Within PBE0-D3(BJ) on r²SCAN+rVV10 geometries, the reaction Si-CH3 + HCl → Si-Cl + CH4 of one molecule with one Si-CH3 bond in hydrogenated amorphous silicon carbide (SiC:H) with 42% H (modelled as Si40C44H60) (at one 1.89 Å bond picked as typical, with the attacked Si bonded to 4 C, and the leaving C to 3 H and 1 Si at angles of 111°, 111° and 112° to the bond) (remark: barely checked against measurements; the glass is a bond-switching model; probably about 0.2 eV too low, to judge by coupled cluster on molecules) is found to have a transition-state energy (relative to the free gas and the empty glass) of 1.36 eV and an activation barrier (from the molecule's lowest state beside the bond) of 0.78 eV.
Within r²SCAN+rVV10, the reaction Mo(CO)6 → Mo(CO)5* + CO at a full inhibitor layer of butyl(dimethylamino)dimethylsilane (bound by SiMe2(nBu)(NMe2) + H* → SiC6H15* + C2H7N; 2.1 per nm²) on a-SiO2 (4.1 OH/nm²) (1.45 nm² supercell) (remark: not checked against measurements; one patch of a glass that a learned potential made; the slab has a lower form) is found to have a transition-state energy (relative to the separated reactants) of 1.22 eV, an activation barrier (from the adsorbed state) of 1.68 eV, a shift of the transition-state energy by the inhibitor (inhibited less uninhibited surface, each at its best site) of 0.84 eV, a reaction energy (from the separated reactants to the adsorbed products) of 0.89 eV and a reaction energy (from the separated reactants to the separated products) of 0.90 eV.
Within PBE0-D3(BJ) on r²SCAN+rVV10 geometries, the reaction Si-F + HCl → Si-Cl + HF of one molecule with one Si-F bond in fluorinated silicate glass (SiOF) containing 7 at.% F (Si36F8O68 cell) (at one 1.58 Å Si–F bond selected for a low product energy, attacked Si coordinated by 1 F and 3 O, leaving F by 1 Si) (remark: barely checked against measurements; the glass is a bond-switching model; probably about 0.2 eV too low, to judge by coupled cluster on molecules) is found to have a transition-state energy (relative to the free gas and the empty glass) of 1.58 eV and an activation barrier (from the molecule's lowest state beside the bond) of 1.98 eV.
The reaction [C6H13S]* + HfCl4 → Cl* + [C6H13S]HfCl3 at a full inhibitor layer of hexanethiol (bound by HexSH + OH* → C6H13S* + H2O; 4.2 per nm²) on a-HfO2 (6.7 OH/nm²) (1.19 nm² supercell) was studied in r²SCAN+rVV10 (remark: not checked against measurements; from a constrained structure, not a true saddle; one patch of a glass that a learned potential made; the top may be a constrained point on the way into the layer), where its transition-state energy (relative to the separated reactants) equals 0.22 eV.
Within optB88-vdW//r²SCAN+rVV10, the reaction Ru(EtCp)2 → C14H17Ru* + H* (by C-H scission; Ru(EtCp)2 = bis(ethylcyclopentadienyl)ruthenium) at a full inhibitor layer of hexanethiol (bound by HexSH → C6H13S* + ½ H2; 6.1 per nm²) on clean Cu(111) surface (1.48 nm² supercell) (remark: not checked against measurements; a surface atom is drawn up, over an unknown barrier; from a constrained structure, not a true saddle) is found to have a transition-state energy (relative to the separated reactants) of 5.18 eV, an activation barrier (from the adsorbed state) of 5.76 eV and a shift of the transition-state energy by the inhibitor (inhibited less uninhibited surface, each at its best site) of 5.01 eV.
Within rev-vdW-DF2//r²SCAN+rVV10, the reaction SiH3(NSi2H6) → SiH2(NSi2H6)* + H* at a full inhibitor layer of aniline (bound by aniline → C6H6N* + ½ H2; 2.0 per nm²) on clean W(110) surface (1.48 nm² supercell) (remark: not checked against measurements; from a constrained structure, not a true saddle) is found to have a transition-state energy (relative to the separated reactants) of -3.51 eV and a shift of the transition-state energy by the inhibitor (inhibited less uninhibited surface, each at its best site) of 2.48 eV.
The reaction [C5H7O2]* + TiCl4 → Cl* + [C5H7O2]TiCl3* at a full inhibitor layer of acetylacetone (enol) (bound by Hacac → C5H7O2* + ½ H2; 3.4 per nm²) on TiN(100) (clean surface) (1.78 nm² supercell) was studied in rev-vdW-DF2//r²SCAN+rVV10 (remark: not checked against measurements; from a constrained structure, not a true saddle; the top may be a constrained point on the way into the layer), where its transition-state energy (relative to the separated reactants) equals 1.15 eV.
The reaction Ru(tmm)(CO)3 → Ru(tmm)(CO)2* + CO* (Ru(tmm)(CO)3 = tricarbonyl(trimethylenemethane)ruthenium) at a full inhibitor layer of pyridine (bound by pyridine → C5H4N* + H*; 3.8 per nm²), less one molecule per cell, on clean TiSi2(001) with the C54 structure (1.57 nm² supercell) was studied in optB88-vdW//r²SCAN+rVV10 (remark: not checked against measurements; the slab has a lower form; the top may be a constrained point on the way into the layer), where its transition-state energy (relative to the separated reactants) equals 1.65 eV and its shift of the transition-state energy by the inhibitor (inhibited less uninhibited surface, each at its best site) equals 3.83 eV.
Within r²SCAN on r²SCAN+rVV10 geometries, the reaction Si-N + H2 → Si-H + H-N of one molecule with one Si-N bond in amorphous Si52N56H16 (a model of Si-rich SiN:H at 13 at.% H concentration) (lowest located in a site search for this bond type) (remark: barely checked against measurements; the glass is a bond-switching model; probably about 0.2 eV too low, to judge by coupled cluster on molecules) is found to have a transition-state energy (relative to the free gas and the empty glass) of 1.30 eV.
The reaction [C11H19O2]* + Hf(NMe2)4 → NMe2* + [C11H19O2]Hf(NMe2)3* (Hf(NMe2)4 = tetrakis(dimethylamido)hafnium) at a full inhibitor layer of 2,2,6,6-tetramethyl-3,5-heptanedione (enol) (bound by Hthd → C11H19O2* + ½ H2; 1.9 per nm²) on bare Ru(0001) (1.57 nm² cell) was studied in optB88-vdW//r²SCAN+rVV10 (remark: not checked against measurements; from a constrained structure, not a true saddle), where its transition-state energy (relative to the separated reactants) equals 2.73 eV and its activation barrier (from the adsorbed state) equals 3.60 eV.
The reaction O-H* + InCp → O-In* + CpH (InCp = (cyclopentadienyl)indium) on a-Al2O3 (7.2 OH/nm²) (1.11 nm² supercell) was studied in HSE06-D3(BJ)//r²SCAN+rVV10 (remark: r2SCAN+rVV10 missed its lab check on barriers; one patch of a glass that a learned potential made; the slab has a lower form), where its transition-state energy (relative to the separated reactants) equals -0.14 eV.
Within HSE06-D3(BJ)//r²SCAN+rVV10, the reaction SiH3(g) + Cl* → SiH3Cl(g) (abstraction by a radical) at a surface Si atom that is rebonded to a step on chlorine-passivated silicon (001) 2×1 surface having SB steps with rebonded edge atoms (4.73 nm² surface cell) (remark: r2SCAN+rVV10 missed its lab check on barriers; a barrierless path may exist; its electronic state is in doubt) is found to have a transition-state energy (relative to the separated reactants) of -0.66 eV and a reverse barrier (from the adsorbed products) of 0.34 eV.
The reaction [C4H9S]* + Mo(CO)6 → [C4H9S]Mo(CO)5* + CO at a full inhibitor layer of butanethiol (bound by BuSH → C4H9S* + ½ H2; 5.9 per nm²) on clean Mo(110) surface (1.54 nm² supercell) was studied in r²SCAN+rVV10 (remark: not checked against measurements; a structure isn't fully relaxed; from a constrained structure, not a true saddle), where its transition-state energy (relative to the separated reactants) equals 4.50 eV and its activation barrier (from the adsorbed state) equals 4.90 eV.
The reaction O-H* + MoOF4 → O-MoOF3* + HF on β-Si3N4(0001) with 6.0 OH and 6.0 NH per nm² (1.50 nm² cell) was studied in HSE06-D3(BJ)//r²SCAN+rVV10 (remark: r2SCAN+rVV10 missed its lab check on barriers; from a constrained structure, not a true saddle; the slab has a lower form), where its transition-state energy (relative to the separated reactants) equals 0.08 eV.
Within HSE06-D3(BJ)//r²SCAN+rVV10, the reaction O-[C3H9Si]* + Hf(NMe2)4 → O-Hf(NMe2)3* + [C3H9Si]NMe2 (Hf(NMe2)4 = tetrakis(dimethylamido)hafnium) at a full inhibitor layer of (dimethylamino)trimethylsilane (bound by SiMe3(NMe2) + H* → SiC3H9* + C2H7N; 3.0 per nm²) on hydroxylated monoclinic ZrO2(-111), with 4.5 bridging OH per nm² (1.33 nm² cell) (remark: not checked against measurements; from a constrained structure, not a true saddle) is found to have a transition-state energy (relative to the separated reactants) of 3.39 eV and an activation barrier (from the adsorbed state) of 4.17 eV.
Within r²SCAN+rVV10, the reaction [C4H12NSi]H* + MoCl5 → [C4H12NSi]MoCl4* + HCl at a full inhibitor layer of bis(dimethylamino)dimethylsilane (bound by SiMe2(NMe2)2 + 2 H* → SiC4H13N* + C2H7N; 2.0 per nm²), less one molecule per cell, on W native oxide, modeled as a-WO3 with 4.1 OH/nm² (1.46 nm² supercell) (remark: not checked against measurements; from a constrained structure, not a true saddle; one patch of a glass that a learned potential made) is found to have a transition-state energy (relative to the separated reactants) of 1.66 eV and an activation barrier (from the adsorbed state) of 3.53 eV.